Simulation summary

LC-ωPBE-D3(BJ)/SMD//B3LYP-D4 with no outer waters predicts that the aqueous equilibrium [Pt(H2O)4]²⁺ + C3H2O4²⁻ ⇌ [Pt(C3H2O4)(H2O)2] + 2 H2O (ligand, in any protonation state: malonate) (remark: the same calculation in ωB97M-V/SMD missed its lab check; the method's mean absolute error on like measurements is 8.8 log units; a structure keeps a stray imaginary mode) has a log stability constant (log₁₀ K) at 25 °C of 26.5. optB88-vdW//rev-vdW-DF2 gives atomic Cl adsorbed on Si-terminated NbSi2(10-12) precovered with 5.2 I per nm² (1.53 nm² cell) (remark: the same calculation in rev-vdW-DF2 missed its lab check on clean surfaces) an E_ads (negative if bound) of -3.58 eV and a change in adsorption energy relative to the clean surface (positive = weaker binding) of 0.09 eV. r2SCAN+rVV10 gives the reaction Si-H* + MoCp2H2 → Si-MoH2(C5H5)* + CpH (MoCp2H2 = bis(cyclopentadienyl)dihydridomolybdenum) on Si(100)-(2×1), with one H on each dimer atom (1.18 nm² cell) a d_Mo-Si (new bond, product state) of 2.35 Å. r2SCAN meta-GGA gives Zr on Ni's site in NiSi2 in Fm-3m (remark: not checked against measurements) a lowest eigenvalue of the elastic dipole tensor (positive for lattice expansion) of 19.5 eV, a middle principal value of the elastic dipole tensor P_ij (positive = expands the crystal) of 24.9 eV and an elastic dipole tensor, max. principal value (> 0 for expansion) of 24.9 eV. GGA-PBEsol predicts that antipolar orthorhombic (Pbca) Hf0.5Zr0.5O2 with Gd on 6.25% of the cation sites, Ti on 3.12% of the cation sites and compensating vacancies on 1.56% of the O sites (stress-free, one quasi-random Zr15Hf14Gd2TiO63 cell) (remark: not checked against measurements) has an energy relative to the polar orthorhombic Pca2_1 phase of -6.4 meV per formula unit. ωB97M-V//ωB97X-D3(BJ) predicts that the gas-phase dissociative ionization e⁻ + ZrF2(OH)2 → ZrF2(OH)⁺ + OH + 2 e⁻ (remark: not checked against measurements) has a 0 K thermochemical limit for the reaction of 12.79 eV. r2SCAN on r2SCAN+rVV10 geometries gives the reaction Si-N + H2 → Si-H + H-N of one molecule with one Si-N bond in amorphous Si2N2O (at one 1.75 Å bond picked as typical, with the attacked Si bonded to 1 O and 3 N, and the leaving N to 3 Si at angles of 119° and 132° to the bond) (remark: not checked against measurements; a learned potential made the glass) an energy of the pre-reaction complex relative to the gas-phase molecule and the bare glass of 0.57 eV. r2SCAN+rVV10 on rescaled PBEsol geometries gives adsorbed atomic S on the (111) surface of Ag in Fm-3m (unreconstructed, with the B step (close-packed, with a triangular microfacet), on the vicinal (332) surface with terraces 13.2 Å wide, one S per 8.6 Å of step, with S in the terrace's middle, in an hcp hollow, bonded to 3 Ag of the terrace) (remark: not checked against measurements) an energy relative to the most stable terrace site of 0.05 eV.